| crystal | symmetry | case | theory | result |
|---|---|---|---|---|
| elpasolite Cs2KVF6 | - | - | r2SCAN+U | capacity for Li down to 1.5 V 0 mAh/g |
| rocksalt cobalt(II) oxide | Fm-3m, no. 225 | - | r2SCAN meta-GGA | capacity for Li down to 1.5 V 715 mAh/g; change of volume with Li down to 1.5 V 84 % |
| Co5(PO4)3 | P1 | - | r2SCAN meta-GGA | capacity for Li down to 1.5 V 416 mAh/g; change of volume with Li down to 1.5 V 3 % |
| CaFeF6 | Cc, no. 9 | metal: Li, role: cathode, start: crystal | r2SCAN+U | capacity for Li down to 1.5 V 511 mAh/g; change of volume with Li down to 1.5 V 5 % |